First-principles data

[r²SCAN+rVV10] a free-standing (111) film of 5 cation layers cut from polar orthorhombic (Pca21) ZrO2, polar axis c, with 3 HCl taken up on each face per 46 Å² cell (remark: not checked against measurements; it may have no barrier to the lower form; only metastable): mean metal–H2O distance for H2O bonded to 1 metal atom at the positive polar face = 2.30 Å, average Bader charge q_B of H2O attached to 1 cation on the positively polarised face = 0.01 e
[r²SCAN+rVV10] free-standing (0001) film of 4 cation layers cut from hexagonal (P-3m1) La2O3, indices based on a 3.9 × 3.9 × 6.1 Å unit cell, 2×2 supercell, coverage of 5 H2O per 53 Å² on each side (remark: not checked against measurements; the film left that phase as it relaxed, and what it became depends on the search; the phase may yet survive in DFT): mean H2O–cation bond distance for surface H2O with 1 cation neighbour = 2.72 Å, net Bader charge averaged over surface H2O units each bonded to 1 metal ion = -0.06 e
[r²SCAN+rVV10] freestanding Hf0.5Zr0.5O2 membrane with (001) faces and 6 cation layers, derived from the monoclinic P21/c polymorph, Hf planes alternating with Zr planes, HF coverage: 2 per 27 Å² cell on each face (remark: not checked against measurements; sensitive to the arrangement of H): mean bond distance of H2O attached to 1 cation on the side with the lower vacuum level = 2.28 Å, avg. Bader charge of 1-fold cation-coordinated H2O on the slab face with lower E_vac = 0.05 e